DFT results

rhombohedral Tb5Se4 (R-3m) by r2SCAN meta-GGA (remark: 4f moments left out; the magnetic order is undecided) => magnetic moment per atom 0.04 Bohr magnetons per atom
rhombohedral Ta2Ba3O8 (R-3m) by r2SCAN meta-GGA => magnetic moment per atom 0.00 Bohr magnetons per atom
Co13Au2 (P-1) by r2SCAN meta-GGA => magnetic moment per atom 1.70 Bohr magnetons per atom
La8Cu7NbO24 (Pm-3m) by r²SCAN+U => magnetic moment per atom 0.03 Bohr magnetons per atom
tetragonal Ti2MgO4 (I4_1/a) by r²SCAN+U => magnetic moment per atom 0.00 Bohr magnetons per atom
tetragonal In2BeSiN4 (I-4) by r2SCAN meta-GGA => magnetic moment per atom 0.00 Bohr magnetons per atom
rhombohedral Co3Mn4 (R-3) by r2SCAN meta-GGA => magnetic moment per atom 1.87 Bohr magnetons per atom
InCrO3 (Pnma) by r²SCAN+U+rVV10 => magnetic moment per atom 0.00 Bohr magnetons per atom
tetragonal Al2Fe5Ge (I4/mmm) by r2SCAN meta-GGA => magnetic moment per atom 0.00 Bohr magnetons per atom
tetragonal Sc3Sb2Te (I4/mmm) by r2SCAN meta-GGA => magnetic moment per atom 0.00 Bohr magnetons per atom
hexagonal CoW (P6_3/mmc) by DFT (PBEsol) => magnetic moment per atom 0.00 Bohr magnetons per atom
rhombohedral UNaCl6 (R3) by r²SCAN+rVV10 (remark: the magnetic order is undecided) => magnetic moment per atom 0.12 Bohr magnetons per atom
CuAu2AsO4 (P1) by r2SCAN meta-GGA => magnetic moment per atom 0.00 Bohr magnetons per atom
orthorhombic TiZr3C4 (Cmmm) by r2SCAN meta-GGA => magnetic moment per atom 0.00 Bohr magnetons per atom
orthorhombic Ag4Mg4Ba3 (Immm) by r2SCAN meta-GGA => magnetic moment per atom 0.00 Bohr magnetons per atom
triclinic Cu2MnAs2O8 (P-1) by r²SCAN+U => magnetic moment per atom 0.00 Bohr magnetons per atom
monoclinic ZnHg7Cu16Ge8S32 (Cm) by r²SCANh => magnetic moment per atom 0.00 Bohr magnetons per atom
monoclinic BiLaOS2 (P2_1/m) by r²SCAN+rVV10 => magnetic moment per atom 0.00 Bohr magnetons per atom
monoclinic MnTi15Si16 (Cm) by DFT-LDA (remark: the magnetic order is undecided) => magnetic moment per atom 0.00 Bohr magnetons per atom
tetragonal SnHf2Sb3 (P-4m2) by r²SCAN+rVV10 => magnetic moment per atom 0.00 Bohr magnetons per atom
monoclinic ZnMg2Te3 (Cc) by HSE06 hybrid DFT => magnetic moment per atom 0.00 Bohr magnetons per atom
triclinic CoFe9Mn3 (P1) by r2SCAN meta-GGA => magnetic moment per atom 2.20 Bohr magnetons per atom
triclinic ZnCu2GeTeS3 (P1) by r²SCAN+rVV10 => magnetic moment per atom 0.00 Bohr magnetons per atom
YZr4N (C2/c) by r2SCAN meta-GGA => magnetic moment per atom 0.00 Bohr magnetons per atom